DFT results

YCuSi (11-20) [P6<sub>3</sub>/mmc] (4.1 Å thick layer) was studied in DFT-PBEsol, where its ionization potential (IP) equals 3.83 eV.